First-principles data

| Formula | System | Method | Remark | Result |
|---|---|---|---|---|
| anatase TiO<sub>2</sub> co-doped with 4 Mg and 8 Ta on Ti sites per 12 formula units | most stable ordering identified (P-1), optimized at zero stress, undistorted anatase axes labeled so that a ≤ b, single-domain state at 0 K and fixed strain | r2SCAN+rVV10 with PBEsol's Born charges and ε∞ | this method missed its lab check | directionally averaged static relative permittivity ε<sub>r</sub> 18.6; static dielectric constant along a 20.3; total (electronic + ionic) dielectric constant along b 23.0; c-axis static dielectric constant 12.4 |
| bare Ru(0001) versus 4H-SiC(0001), with one OH on each top Si atom | initial uptake of RuO4 with no inhibitor, precursor pressure of 10 Pa | transition-state theory on optB88-vdW//r2SCAN+rVV10 (no better than guessing on published processes) | r2SCAN+rVV10 missed its lab check on sticking probabilities; first steps on ideal surfaces, not a film's selectivity; the limits are for a further step that takes 1 s or no time; this approach missed its lab check on selectivity; uptake on Ru(0001) may be too high; uptake on hydroxylated SiC is rough | lower-bound estimate of the decadic logarithm of the uptake-rate ratio of Ru(0001) to hydroxylated SiC at 150 °C 15.2; lower-bound estimate of the decadic logarithm of the uptake-rate ratio of Ru(0001) to hydroxylated SiC at 250 °C 13.0; lower-bound estimate of the decadic logarithm of the uptake-rate ratio of Ru(0001) to hydroxylated SiC at 350 °C 11.5; upper limit of the base-10 logarithm of the rate of uptake on Ru(0001) relative to that on hydroxylated SiC at 150 °C 25.9; upper limit of the base-10 logarithm of the rate of uptake on Ru(0001) relative to that on hydroxylated SiC at 250 °C 24.1; upper limit of the base-10 logarithm of the rate of uptake on Ru(0001) relative to that on hydroxylated SiC at 350 °C 22.9 |